Simulation summary

## LiZn (space group Cmmm)
DFT (PBEsol) results
density of states within about 0.4 eV of the Fermi energy: 0.304 states/eV per atom
isotropically averaged Drude plasma energy: 7.284 eV
⟨ρλ⟩ (orientational average): 9.389 10⁻¹⁶ Ω m²

## ordered SnS1.5Te0.5 (space group P3m1), substitutional Cl on the S site (site 2 of 3), 1 in 12
r2SCAN+D3(BJ) results
density of states within about 0.4 eV of the Fermi energy: 0.333 states/eV per atom